Computed values

Crystal & Symmetry & System & Method & Work function [eV] & experimental value \\
\hline
orthorhombic Mn$_2$CuAl & Pmmm & (110) surface plane, 4.3 Å thick film & PBEsol & 4.66 & - \\
rock-salt AlAs & - & (001) surface plane, 5.2 Å thick film & PBEsol+SOC & 5.06 & - \\
tetragonal MnAu$_2$ & I4/mmm & (001) surface plane, 12.9 Å thick film & PBEsol & 4.87 & - \\
monoclinic NbW$_6$ & C2/m & (110) surface plane, 13.2 Å thick film & PBEsol & 4.34 & - \\
orthorhombic BaSi & Cmcm & (100) surface plane, 7.4 Å thick film & r2SCAN+SOC & 3.14 & - \\
orthorhombic CoNiSi$_2$ & Pmc2$_1$ & (010) surface plane, 17.3 Å thick film & PBEsol & 4.25 & - \\
tetragonal TaAl & P4/mmm & (110) surface plane, 9.9 Å thick film & PBE & 4.11 & - \\
orthorhombic FeB & Pnma & (001) surface plane, 7.9 Å thick film & PBEsol & 4.85 & FeB (Pnma): work function = 3.6 eV \\